Calculated properties

| compound | space group | system | method | remark | result |
|---|---|---|---|---|---|
| ordered VTa0.5Nb0.5O4 | C2/m | - | MACE-MPA-0 (machine-learned potential) | - | lowest q = 0 optical phonon frequency ν_opt (minus sign if imaginary) -65.79 cm-1 |
| NbFeSb half-Heusler | - | - | PET-OMat-S (machine-learned potential) | - | volume 17.7 Å3/atom |
| ordered Sn0.3Ge0.4Si0.3 | Cm | ε_biax = -2% in the (001) plane | r²SCAN | - | volume 24.4 Å3/atom |
| SiSe2 | Pa-3 | in the SiS2 lattice | r²SCAN | - | mean density of states in a window of roughly ±0.4 eV centred on EF 0.198 states/eV per atom |
| IrRuCo2 | P4/mmm | - | GGA-PBE | - | crystal density 13.76 g/cm³; average nearest-neighbour interatomic distance 2.585 Å; unit-cell edge length a 3.716 Å; c-axis length 3.595 Å; average distance from the Ir site to its 12 nearest neighbors 2.599 Å |
| Sb2OS2 | - | freestanding sheet | LAK | - | ionization potential (IP) 5.56 eV |
| rh-In2O3 | - | -2.4% biaxial strain in (0001), no Poisson relaxation | GGA-PBEsol | - | average nearest-neighbour interatomic distance 2.094 Å; minimum first-shell coordination distance d_min of O 2.094 Å; longest O–neighbour distance in the first coordination sphere 2.225 Å |
| orthorhombic perovskite RbNbO3 | - | - | optB88-vdW | without LO-TO splitting | highest optical phonon frequency at Γ 625 cm-1 |
| LiCaP | P-62m | +2% biaxial strain in (0001), no Poisson relaxation | AM05 | - | me* 0.36 mₑ |
| LiBaGaF6 | P-31c | +0.5% uniaxial strain along [0001] | SevenNet-0+D3(BJ) (machine-learned potential) | - | volume 14.9 Å3/atom |
| Sr3PbF8 | Pm-3m | - | BLYP | - | theoretical band gap Eg 5.30 eV |
| MgTe | Fm-3m | - | AM05 | - | hole conductivity effective mass (directional harmonic mean) 0.436 mₑ |
| ordered HgS0.5Te0.5 | P3m1 | ε_biax = +2% in the (0001) plane | r²SCAN | - | E_strained − E_unstrained 5.612 meV atom⁻¹; average in-plane stress (σxx + σyy)/2 (tensile > 0) 1.454 GPa |
| ordered Sn0.5Ge0.25Si0.25 | Pmm2 | uniaxial strain ε = -1.5% along [100] | GGA-PBEsol | doubtful | mean density of states in a window of roughly ±0.2 eV centred on EF 0.088 states/eV per atom |
| TiWCN | R3m | - | SevenNet-l3i5 (machine-learned potential) | - | C44 89.45 GPa; Poisson's ratio (Hill) 0.378; longitudinal wave velocity of the polycrystalline aggregate 6.511 km/s; isotropic aggregate VS 2.886 km/s; Debye temperature from elastic constants 447.5 K |
| W4SSe7 | P3m1 | - | vdW-DF-C09 | - | hole conductivity effective mass (directional harmonic mean) 0.895 mₑ |